With PET-OMat-S (machine-learned potential), we obtain for neutral interstitial N in CdGeNAs [P3m1, No. 156] (36-atom cell, μi = μi(pure element)) a defect formation enthalpy ΔHf of 1.3 eV. With PBEsol, we obtain for the (010) surface of W3Mo2 [Fmmm] (8.9 Å film) (remark: doubtful) an electronic density of states near the Fermi level (within about 0.2 eV) of 0.843 states/eV per atom. In the lab, bulk SnO2 (rutile, P42/mnm) shows a band gap of 3.7 eV (0 K). Calculations on the (110) surface plane of tetragonal rutile tin dioxide (10.1 Å thick film) with r²SCAN yield a calculated minimum direct energy gap of 1.201 eV. Calculations on a neutral Pt-on-Te antisite (site 2 of 3) in ordered PtSe1.25Te0.75 [P3m1, No. 156] (periodic cell with 36 atoms) with PBE yield an electronic density of states near the Fermi level (within about 0.4 eV) of 0.307 states/eV per atom. Calculations on ordered H2Mg0.5Cd0.5O2 [C2/m, No. 12] with r²SCAN+D3(BJ) (remark: doubtful) yield an orientationally averaged effective hole mass (harmonic average) of 1.200 m₀. With rSCAN, we obtain for a 2D sheet of silicon disulfide [P42/nmc, No. 137] (layer number N = 1) an ionization potential (IP) of 5.9 eV. Calculations on the (11-20) surface plane of ordered In0.2Ga0.6Al0.2P [R3m, No. 160] (3.9 Å thick film) with r²SCAN yield an EA of 3.6 eV. With r²SCAN+D3(BJ), we obtain for a 2D sheet of ordered Hf0.8Zr0.2Se2 [C2/m, No. 12] (layer number N = 1) a formation enthalpy of -1.5 eV/atom. Calculations on the (100) surface plane of hafnium oxide [P42/nmc, No. 137] (19.5 Å thick film) with r²SCAN yield a surface energy γ of 1.4 J/m². With r²SCAN, we obtain for the (001) surface plane of S-MgCuAl2 (7.1 Å thick film) an E_vac − EF of 4.1 eV. Calculations on Mn replacing Cu (site 2 of 2) in Cu2CdSiSe4 [I-4, No. 82] (doped with 25% manganese) with LDA yield a total spin magnetic moment of the cell of 4.094 Bohr magnetons and a maximum spin magnetic moment on a single atom of 3.831 Bohr magnetons. Calculations on the (001) surface plane of rhodium dioxide [P42/mnm, No. 136] (7.8 Å thick film) with PBEsol yield a calculated band gap of 0.0 eV. Experiment gives GaSe (phase not stated) an electron affinity of 3.35 eV. With PBE+D3(BJ), we obtain for a 2D sheet of γ-gallium selenide (2L) an EA of 4.0 eV. With PBE, we obtain for the (110) surface plane of half-Heusler LuPtBi (11.5 Å thick film) an E_vac − EF of 3.7 eV. Calculations on ordered ZnS0.5Te0.5 [P3m1, No. 156] with WC yield a Hill shear modulus of 22.68 GPa, a modulus of elasticity (Hill average) of 60.73 GPa, an elastic stiffness coefficient c11 of 94.13 GPa, an elastic stiffness coefficient c12 of 48.89 GPa, an elastic stiffness coefficient c13 of 40.35 GPa and an elastic stiffness coefficient c33 of 118.3 GPa. With PET-OMAD-S (machine-learned potential), we obtain for Ga2Te2S [Cc, No. 9] a Hill shear modulus of 12.51 GPa, a modulus of elasticity (Hill average) of 32.10 GPa, a maximum zone-centre vibrational frequency of the computational cell of 316.5 1/cm, a Voigt-Reuss-Hill Poisson ratio ν_VRH of 0.283, a longitudinal acoustic velocity (polycrystalline average) of 2.875 km/s and a transverse sound velocity vt of the polycrystalline aggregate of 1.582 km/s.